DFT results

r2SCAN+rVV10 run on MgCo₂O₄ [No. 59], -3.6% biaxial strain parallel to (100) finished: ΔE vs. the undeformed cell = 31.49 meV/atom, mean in-plane stress (negative in compression) = -15.62 GPa
DFT (PBEsol) run on ordered GaP₀.₅Sb₀.₅ [No. 115] finished: energy relative to the R3m ordering = -11.91 meV/atom
DFT (PBE) run on ordered AlP₀.₂₅As₀.₇₅ [No. 160] (remark: without LO-TO splitting) finished: maximum zone-center phonon frequency (no LO-TO splitting) = 424 cm⁻¹
DFT (PBE) run on Li₂HfMoO₆ [No. 5] finished: a-axis lattice constant = 5.098 angstrom, b-axis lattice constant = 9.806 angstrom, cell length c = 5.127 angstrom, mass per unit volume = 5.070 g/cm^3, average distance from each atom to its closest neighbor = 1.969 angstrom, β (conventional cell) = 100.8 °